* Sn4Se3S5 (Cm): rVV10 (remark: without LO-TO splitting) highest zone-center phonon 290 cm-1
* W3Ti2 (No. 166), (0001)-plane biaxial strain: +3%: MACE-MPA-0 (machine-learned potential) energy relative to the unstrained cell 27.87 meV/atom, mean in-plane stress, positive in tension 9.169 GPa
* SnZrTe4 (No. 10): r²SCAN (remark: doubtful) density of states within about 0.2 eV of the Fermi level 0.339 states/eV per atom
* Au2MoZr3 (No. 123): r²SCAN resistivity from phonons at 300 K (in the basal plane) 52.79 μΩ cm, resistivity from phonons at 300 K (along c) 71.66 μΩ cm, electron-phonon coupling constant λ 0.847, electrons' mean free path at 300 K 2.481 nm
* Bi4SSe3Te2 (No. 160): MACE-MPA-0+D3(BJ) (machine-learned potential) lowest optical phonon at the zone centre (negative if imaginary) 18.13 cm⁻¹
* orthorhombic Cu2ZnSiS4: HSE theoretical band gap 2.71 eV [lab value: band gap = 3.25 eV (orthorhombic, wurtzite-derived)]
* Ga3Cd2LiSc6 (No. 71): PET-OMAD-S (machine-learned potential) volume 19.3 Å³/atom
* SnAu4Mg3 (No. 229): revTPSS (remark: doubtful: it includes the strain energy of another functional's geometry) formation energy -0.43 eV/atom
* SnThK2Se2S2 (No. 10): WC electron effective mass 0.79 m_e
* MoWTi2S2Se6 (No. 25): rVV10 bulk modulus 47 GPa
* V2BiLaO8 (No. 119): HSE06+BSE (remark: doubtful) binding energy of the lowest direct exciton 1.337 eV, energy of the lowest bright exciton 3.663 eV, refractive index at 589 nm with excitons 2.257
* Cr2NbC2 (No. 166), uniaxially strained by +0.75% along [1-100]: HISS (remark: doubtful: the cell isn't fully relaxed) theoretical band gap 0.00 eV
* TiHf2N3 (No. 139): GGA-PBEsol resistivity from phonons at 300 K (in the basal plane) 16.97 μΩ cm, resistivity from phonons at 300 K (along c) 38.08 μΩ cm, electron-phonon coupling constant λ 0.784, electrons' mean free path at 300 K 4.344 nm
* AuNiZr2 (No. 99): GGA-PBEsol bulk modulus 139 GPa
* AlGa4N2As3 (No. 160), (0001)-plane biaxial strain: -0.5%: DFT-LDA density of states within about 0.2 eV of the Fermi level 0.117 states/eV per atom, energy relative to the unstrained cell 0.516 meV/atom, mean in-plane stress, positive in tension -0.915 GPa
* Ag5Zn (Pmmm): DFT-LDA lowest optical phonon at the zone centre (negative if imaginary) 40.81 cm⁻¹
* CdCa2O3 (No. 164): AK13 theoretical band gap 3.63 eV
* AuGeTe4 (No. 12), (010)-plane biaxial strain: +1.2%: GGA-PBEsol density of states within about 0.2 eV of the Fermi level 0.536 states/eV per atom, energy relative to the unstrained cell 2.132 meV/atom, mean in-plane stress, positive in tension 1.069 GPa
* AsS (No. 12): rVV10 lattice constant a 12.92 Å, lattice constant b 3.453 Å, lattice constant c 4.393 Å, density 3.653 g/cm³, mean distance to the nearest neighbour 2.338 Å, mean distance from S to its 2 nearest neighbours 2.338 Å [lab value: AsS (realgar, P21/c): density = 3.56 g/cm³ (298 K)]
* hexagonal WC (P-6m2): WC density of states within about 0.2 eV of the Fermi level 0.149 states/eV per atom
* Rh2TaMg (No. 123): GGA-PBEsol density of states within about 0.2 eV of the Fermi level 0.737 states/eV per atom, mean Fermi velocity 3.829 10⁵ m/s, shear modulus (Hill average) 56.26 GPa, Young's modulus (Hill average) 148.4 GPa, elastic constant C11 191.1 GPa, elastic constant C12 100.0 GPa
* Cd6S5Se (No. 157): r²SCAN formation energy -0.82 eV/atom
* ZnLiAsO4 (No. 82): SevenNet-l3i5+D3(BJ) (machine-learned potential) elastic constant C44 33.83 GPa, Poisson's ratio (Hill average) 0.340, longitudinal speed of sound in a polycrystal 4.703 km/s, transverse speed of sound in a polycrystal 2.316 km/s, elastic Debye temperature 328.6 K
* ScMgNO (No. 123): GGA-PBEsol (remark: doubtful: two programs disagree under PBEsol) mean electronic relative permittivity 9.095, long-wavelength refractive index (mean over directions) 3.016